Calculated properties

compound & symmetry & case & theory & strain energy per atom [meV/atom] & average in-plane stress (tensile positive) [GPa] \\
\hline
MgZn5S4Se2 & #156 & +2% (0001) biaxial strain & MACE-MPA-0 (machine-learned potential) & 6.428 & 2.279 \\